Task: estimate the r2SCAN+rVV10 result for a surface Mo atom (bonded to H and 10 Mo, and to C and Si of the adsorbate; 0.1 Å above the adsorbate-free surface's top heavy atom; one of 2 alike) beside the adsorbed product of the step SiHMe3 → SiMe3* + H* on bare Mo(110) (coverage 0.89 per nm²) (remark: the product may have lower forms).
Answer: bond length Mo-H 2.12 Å, shortest bond length Mo-Mo 2.71 Å, longest bond length Mo-Mo 3.17 Å, bond length Mo-C (to the adsorbate) 2.62 Å and bond length Mo-Si (to the adsorbate) 2.73 Å